Within harmonic transition-state theory on optB88-vdW//rev-vdW-DF2, the reaction Rh(EtCp)(cod)* → Rh(cyclo[CCH2CH2CHCHCH2CH2CH])(EtCp)* + H* on Rh(100) (cod: 1,5-cyclooctadiene) (remark: the same calculation in rev-vdW-DF2 missed its lab check on barriers; an adsorbed state has a lower form, perhaps behind a barrier; the path may rise further; only an estimate, as no saddle converged; further bonds break past the saddle) is found to have a log10 of the rate constant of the forward reaction in s⁻¹ at 200 °C of 11.1, a log10 of the rate constant of the forward reaction in s⁻¹ at 300 °C of 11.3 and a log10 of the rate constant of the forward reaction in s⁻¹ at 400 °C of 11.5.

Within harmonic transition-state theory on rev-vdW-DF2, Si₃H₈* → SiH₃SiH₂SiH₂* + H* over Si-terminated CoSi₂(111) in the presence of 1.8 PF₃ per nm² (in-plane cell area 1.12 nm²) (remark: this method missed its lab check on clean surfaces' barriers) is found to have a log10 of the rate constant of the forward reaction in s⁻¹ at 200 °C of 6.9, a log10 of the rate constant of the forward reaction in s⁻¹ at 300 °C of 7.8, a log10 of the rate constant of the forward reaction in s⁻¹ at 400 °C of 8.4, a 300 °C reverse rate constant per site at unit coverages, log10(k/s⁻¹) of 1.8 and a log10 of the reactive uptake coefficient at 300 °C, excluding site blocking by the layer of -3.6.

Within harmonic transition-state theory on r2SCAN+rVV10//rev-vdW-DF2, Ir(hfac)(CO)₂* → Ir(CF₃C(O)CC(CF₃)O)(CO)₂* + H* on Ir(111) at 5.6 CO per nm² precoverage (1.61 nm² cell, hfac: hexafluoroacetylacetonate) (remark: the same calculation in rev-vdW-DF2 missed its lab check on clean surfaces' barriers; may be too fast, as any rise to the separated fragments isn't counted) is found to have a log10 of the rate constant of the forward reaction in s⁻¹ at 200 °C of 6.6, a log10 of the rate constant of the forward reaction in s⁻¹ at 300 °C of 7.8, a log10 of the rate constant of the forward reaction in s⁻¹ at 400 °C of 8.6 and a log10 of the reactive uptake coefficient at 300 °C, excluding site blocking by the layer of 0.0.

Within harmonic transition-state theory on optB88-vdW//rev-vdW-DF2, the surface reaction MoO₂I₂_ads → MoO₂I_ads + I_ads on Mo(321) with 10.8 × 10¹⁴ cm⁻² of preadsorbed H (in-plane cell area 1.11 nm²) (remark: the same calculation in rev-vdW-DF2 missed its lab check on clean surfaces' barriers; the layer rearranges into a higher form than its reference, and a lower one may exist; it may split as it lands; may be too fast, as any rise to the separated fragments isn't counted) is found to have a log10 of the rate constant of the forward reaction in s⁻¹ at 200 °C of 11.1, a log10 of the rate constant of the forward reaction in s⁻¹ at 300 °C of 11.4 and a log10 of the rate constant of the forward reaction in s⁻¹ at 400 °C of 11.6.